Relaxed structures from a DFT study of these cases:
- tricarbonyl(trimethylenemethane)ruthenium adsorbed on hydroxylated wurtzite ZnO(0001), with 5.6 bridging OH per nm²
- the reaction Ru(tmm)(CO)3 → RuC7H6O3* (in which the surface's O-H bond parts; Ru(tmm)(CO)3 = tricarbonyl(trimethylenemethane)ruthenium) on hydroxylated wurtzite ZnO(0001), with 5.6 bridging OH per nm²
- the reaction O-H* + Ru(tmm)(CO)3 → O-Ru(CO)3(tmm·H)* (Ru(tmm)(CO)3 = tricarbonyl(trimethylenemethane)ruthenium) on hydroxylated wurtzite ZnO(0001), with 5.6 bridging OH per nm²
- the reaction Ru(tmm)(CO)3 → Ru(tmm)(CO)2* + CO (Ru(tmm)(CO)3 = tricarbonyl(trimethylenemethane)ruthenium) on hydroxylated wurtzite ZnO(0001), with 5.6 bridging OH per nm²

They can include metastable forms and reference structures, such as a clean host or a free molecule. Learned potentials proposed many of the starting structures, and made any amorphous part.

A slab (H12O54Zn48), relaxed in r2SCAN+rVV10 with the first 54 atoms held:
114
Lattice="11.174 0 0 -5.587 9.677 0 0 0 32.5" pbc="T T F"
H 0.863 1.576 6
H 6.45 1.576 6
H 0.863 4.802 6
H 6.45 4.802 6
H 0.863 8.027 6
H 6.45 8.027 6
O 0.86 1.577 6.964
O 6.447 1.577 6.964
O 3.672 3.197 6.997
O 9.259 3.197 6.997
O 0.86 4.803 6.964
O 6.447 4.803 6.964
O -1.915 6.423 6.997
O 3.672 6.423 6.997
O 0.86 8.028 6.964
O 6.447 8.029 6.964
O -1.915 9.648 6.997
O 3.672 9.648 6.997
Zn 4.475 1.585 7.592
Zn 10.062 1.585 7.592
Zn 1.898 3.19 7.626
Zn 7.486 3.19 7.626
Zn -1.112 4.81 7.592
Zn 4.475 4.81 7.592
Zn -3.688 6.416 7.626
Zn 1.898 6.416 7.626
Zn -1.112 8.036 7.592
Zn 4.475 8.036 7.592
Zn -3.688 9.642 7.626
Zn 1.898 9.642 7.626
O 4.606 1.587 9.586
O 10.193 1.587 9.586
O 1.752 3.179 9.559
O 7.339 3.179 9.559
O -0.981 4.812 9.586
O 4.606 4.812 9.586
O 1.752 6.405 9.559
O 7.339 6.405 9.559
O -0.981 8.038 9.586
O 4.606 8.038 9.586
O -3.836 9.63 9.559
O 1.752 9.63 9.559
Zn 3.638 3.2 10.166
Zn 9.225 3.2 10.166
Zn -1.949 6.425 10.166
Zn 3.638 6.425 10.166
Zn -1.949 9.651 10.166
Zn 3.638 9.651 10.166
Zn 0.864 1.565 10.272
Zn 6.451 1.565 10.272
Zn 0.864 4.791 10.272
Zn 6.451 4.79 10.272
Zn 0.864 8.016 10.272
Zn 6.451 8.016 10.272
O 9.15 0.001 12.15
O 3.608 3.182 12.142
O 9.201 3.224 12.114
O -1.976 6.421 12.139
O 3.652 6.385 12.116
O 0.847 1.621 12.228
O 6.478 1.564 12.237
O 0.899 4.772 12.206
O 6.48 4.806 12.197
O 6.42 8.059 12.192
O -1.996 9.594 12.186
O 0.876 8.021 12.259
Zn 4.567 1.573 12.672
Zn -0.999 4.804 12.739
Zn 4.521 8.046 12.692
Zn 10.114 1.62 12.765
Zn 4.599 4.778 12.759
Zn -1.012 7.973 12.796
Zn 7.402 3.215 12.904
Zn 1.83 6.37 12.856
Zn 7.345 6.444 12.86
Zn -3.888 9.666 12.87
Zn 1.804 3.196 12.987
Zn 1.773 9.634 12.984
O 4.567 1.45 14.631
O 4.443 8.074 14.611
O 10.03 1.686 14.695
O 4.701 4.712 14.69
O -0.925 4.881 14.655
O 7.415 3.22 14.848
O 1.959 6.313 14.792
O 7.302 6.598 14.785
O -1.028 7.962 14.842
O 1.68 0.032 14.877
O 1.896 3.172 14.971
Zn -2.033 9.566 14.957
O 1.709 9.608 15.076
Zn 9.273 0.024 15.344
Zn -2.029 6.317 15.345
Zn 3.827 6.347 15.293
Zn 6.364 1.687 15.403
Zn 3.803 3.131 15.373
Zn -1.883 3.373 15.522
Zn 0.866 7.815 15.481
Zn 6.198 8.086 15.537
Zn 0.64 1.651 15.588
Zn 0.81 4.815 15.637
Zn 6.487 4.893 15.666
O 5.329 2.891 16.747
O -2.828 4.976 16.725
O 5.336 6.441 16.696
O 5.273 9.656 16.704
O -0.153 3.214 16.75
O 0.562 6.459 16.919
H -0.135 6.5 17.578
H 5.16 6.464 17.641
H 5.186 2.681 17.673
H -0.198 3.219 17.709
H -2.777 5.043 17.681
H 5.156 9.611 17.656

A slab (C7H18O57RuZn48), relaxed in r2SCAN+rVV10 with the first 54 atoms held:
131
Lattice="11.174 0 0 -5.587 9.677 0 0 0 32.5" pbc="T T F"
H 0.863 1.576 6
H 6.45 1.576 6
H 0.863 4.802 6
H 6.45 4.802 6
H 0.863 8.027 6
H 6.45 8.027 6
O 0.86 1.577 6.964
O 6.447 1.577 6.964
O 3.672 3.197 6.997
O 9.259 3.197 6.997
O 0.86 4.803 6.964
O 6.447 4.803 6.964
O -1.915 6.423 6.997
O 3.672 6.423 6.997
O 0.86 8.028 6.964
O 6.447 8.029 6.964
O -1.915 9.648 6.997
O 3.672 9.648 6.997
Zn 4.475 1.585 7.592
Zn 10.062 1.585 7.592
Zn 1.898 3.19 7.625
Zn 7.486 3.19 7.625
Zn -1.112 4.81 7.592
Zn 4.475 4.81 7.592
Zn -3.688 6.416 7.625
Zn 1.898 6.416 7.625
Zn -1.112 8.036 7.592
Zn 4.475 8.036 7.592
Zn -3.688 9.642 7.625
Zn 1.898 9.642 7.625
O 4.606 1.587 9.586
O 10.193 1.587 9.586
O 1.752 3.179 9.559
O 7.339 3.179 9.559
O -0.981 4.812 9.586
O 4.606 4.812 9.586
O 1.752 6.405 9.559
O 7.339 6.405 9.559
O -0.981 8.038 9.586
O 4.606 8.038 9.586
O -3.836 9.63 9.559
O 1.752 9.63 9.559
Zn 3.638 3.2 10.166
Zn 9.225 3.2 10.166
Zn -1.949 6.425 10.166
Zn 3.638 6.425 10.166
Zn -1.949 9.651 10.166
Zn 3.638 9.651 10.166
Zn 0.864 1.565 10.272
Zn 6.451 1.565 10.272
Zn 0.864 4.791 10.272
Zn 6.451 4.79 10.272
Zn 0.864 8.016 10.272
Zn 6.451 8.016 10.272
O 3.581 3.169 12.141
O 9.161 3.203 12.131
O 3.598 6.394 12.133
O -1.961 6.453 12.128
O 3.612 9.623 12.114
O 0.848 1.587 12.212
O 6.476 1.586 12.242
O 0.877 4.803 12.219
O 6.477 4.816 12.236
O 0.889 7.992 12.224
O 6.459 8.032 12.207
O -1.985 9.65 12.174
Zn 4.576 1.595 12.741
Zn 10.115 1.58 12.702
Zn -1.032 4.814 12.697
Zn 4.556 4.784 12.694
Zn 4.556 8.01 12.717
Zn -0.994 8.035 12.76
Zn 1.75 3.188 12.932
Zn 7.403 6.45 12.901
Zn 1.802 9.61 12.887
Zn -3.856 9.652 12.896
Zn 7.371 3.207 12.954
Zn 1.798 6.388 12.966
O 10.031 1.568 14.621
O 4.575 4.69 14.632
O -1.089 4.825 14.613
O 4.563 7.963 14.639
O 4.613 1.585 14.726
O -0.959 8.118 14.732
O 1.832 9.569 14.844
O 1.729 0.011 14.89
O 1.715 3.162 14.91
O -3.716 6.512 14.869
O 7.343 3.251 15.012
O 1.859 6.321 14.958
Zn -1.978 9.674 15.07
Zn 3.599 3.162 15.303
Zn 9.292 3.212 15.343
Zn 3.763 6.337 15.345
Zn 3.716 9.577 15.342
Zn 6.484 1.498 15.446
Zn 6.367 4.952 15.391
Zn -1.838 6.464 15.398
Zn 0.603 1.573 15.588
Zn 0.645 4.767 15.61
Zn 0.831 7.91 15.636
Zn 6.302 8.042 15.644
O 5.366 6.281 16.648
O -0.321 3.155 16.701
O -0.299 6.309 16.69
O 5.282 9.615 16.687
O 5.843 1.254 17.318
O 4.111 3.146 17.277
H 4.741 2.368 17.44
O -3.258 7.793 17.443
O 1.016 8.855 17.411
H 5.31 6.145 17.598
H -0.329 6.588 17.613
H 5.164 9.617 17.641
H -0.435 3.183 17.655
C 5.767 0.044 17.803
H 3.438 3.093 17.967
C -2.482 8.361 18.115
Ru -1.268 9.186 19.241
C 3.367 1.103 19.383
O 2.688 2.038 19.525
H 0.872 7.297 19.523
H -0.706 6.404 19.874
C -0.143 7.332 19.901
H 1.276 9.498 20.513
C -0.457 8.268 20.938
C 0.254 9.505 20.873
H -2.441 7.458 21.251
C -1.836 8.354 21.29
H 5.583 0.615 21.572
H -2.154 9.119 21.987
